Simulation summary

crystal	symmetry	theory	remark	mixing energy relative to Nb3MoCo2Cu2 and Nb3MoNi2Cu2 in the P4mm structure [meV atom⁻¹]
Nb3MoCoNiCu2	Pmm2, no. 25	HSE	doubtful: it includes the strain energy of another functional's geometry	-111.6